We ran DD-PBE0 on HSE06 geometries on the Hf interstitial (Hfᵢ) in c-Si (charge 0, spin 1, about C3v symmetry, nucleus: Si with 4 Si at 2.32 to 2.49 Å and 1 Hf at 2.47 Å, 2.47 Å from the atom with the most spin) (remark: the ground state is unsure; sensitive to the k-mesh; the isotropic part lacks core polarization) and found that its ²⁹Si isotropic hyperfine coupling constant is 5.22 MHz and its ²⁹Si anisotropic hyperfine parameter b (with A∥ = a + 2b) is -0.20 MHz.
When H₃O⁺-mediated In–O bond hydrolysis in In(OH)₂(H₂O)–OIn(OH)₂(H₂O) (In₂O₃ cluster model) in aqueous solution (3 further explicit waters, etchant at 1 mol/L, hydrolysis) is calculated with r2SCAN-D4/SMD//B3LYP-D4 (remark: this method missed its lab check; the metal has fewer neighbors than in many solids, so may react far more easily than its film; the metal may hold too few waters; ωB97M-V's barriers on metals are below measured ones; forms with a further bridge, which can be much lower, were left out), the ΔG‡ at 25 °C (maximum rise in G from the reactants or any prior minimum) is 47.6 kJ/mol and the log₁₀(k_TST/s⁻¹) per bond (25 °C, [etchant] = 1 M) is 4.5.
We ran transition-state theory on HSE06-D3(BJ)//r2SCAN+rVV10 on the reaction PhCOOH → C7H5O2* + H* (by O-H scission, opening one of the surface's Si-O bonds; PhCOOH = benzoic acid) on a-SiO₂ with a surface OH coverage of 4.1 per nm² (1.45 nm² cell, gas at 10 Pa) (remark: r2SCAN+rVV10 missed its lab check on sticking probabilities; one patch of a glass that a learned potential made; the product can fall back, so it assumes a further step that takes 1 s; the slab has a lower form; with estimated vibrations) and found that its log10 of net reaction events per site per second at 150 °C, disregarding competing reactions is -9.7, its log10 of net reaction events per site per second at 250 °C, disregarding competing reactions is -8.7, its log10 of net reaction events per site per second at 350 °C, disregarding competing reactions is -9.4 and its log10 of net reaction events per site per second at 450 °C, disregarding competing reactions is -10.0.
When gas-phase NCO⁺ formation via e⁻ + SnCl₃(NCO) → SnCl₃ + NCO⁺ + 2e⁻ is calculated with r2SCAN-D4//ωB97X-D3(BJ) (remark: not checked against measurements), the thermodynamic threshold energy at 0 K is 15.02 eV.